Q: What does r²SCAN+rVV10 give for Hf0.5Zr0.5O2 in the polar orthorhombic Pca2_1 structure with S substituted on 6.25% of the anion sites (stress-free, one quasi-random Hf16Zr16O60S4 cell, uniform polarization reversal through the tetragonal structure) (remark: not checked against measurements; the tetragonal structure is no minimum here, so the path may pass by others)?
A: The total energy change on polarization reversal with the dopant configuration frozen is 0.1 meV per formula unit and the ½ΔP on switching, c-axis component is 65.8 μC cm⁻².

Task: estimate the DFT (r2SCAN) result for Hf0.5Zr0.5O2:Ce (Pca2₁, Ce on 6.25% of cation sites) ((001) film at +3% biaxial strain, one quasi-random Hf15Zr15Ce2O64 cell, uniform polarization reversal through the tetragonal structure) (remark: not checked against measurements; the tetragonal structure is no minimum here, so the path may pass by others).
Answer: total energy change on polarization reversal with the dopant configuration frozen 3.2 meV per formula unit and ½ΔP on switching, c-axis component 34.5 μC cm⁻²

Q: What does DFT-PBEsol give for the polar Pca2₁ phase of HfO2 with 3.12 cat.% Sr and 6.25 cat.% Nb (stress-free, one quasi-random Hf29Nb2SrO64 cell, uniform polarization reversal with the polar and spacer layers swapping roles) (remark: not checked against measurements)?
A: The total energy change on polarization reversal with the dopant configuration frozen is -0.9 meV per formula unit and the ½ΔP on switching, c-axis component is 54.4 μC cm⁻².

Q: What does DFT (r2SCAN) give for polar orthorhombic HfO2 (space group 29) with cation-site Gd at 6.25% and compensating O vacancies on 1.56% of the O sublattice ((111) film at -3% biaxial strain, one quasi-random Hf30Gd2O63 cell, uniform polarization reversal with the polar and spacer layers swapping roles) (remark: not checked against measurements)?
A: The total energy change on polarization reversal with the dopant configuration frozen is 20.6 meV per formula unit and the ½ΔP on switching, c-axis component is 52.3 μC cm⁻².